Computed values

compound	system	functional	remark	quadrupole coupling constant C_Q of ¹¹⁵In [MHz]
amorphous InGaZnO4 of low density (5.24 g/cm³)	In atom (bonded to 5 O at 2.11 to 2.29 Å), defect-free, quenched sample 1	LAK on r2SCAN geometries	such values missed their lab check, which had only other elements; a learned potential made the glass	353